Computed values

r²SCAN run on TiSi2O6 (C222, orthorhombic), sheared by +3% between the [001] and [100] axes finished: calculated band gap = 4.55 eV
r²SCAN run on Hf2Rh (I4/mcm), +2% biaxial strain in the (100) plane, other dimensions held finished: mean distance to the nearest neighbour = 2.781 Å, shortest distance from Rh to its first shell of neighbours = 2.781 Å, longest distance from Rh to its first shell of neighbours = 2.888 Å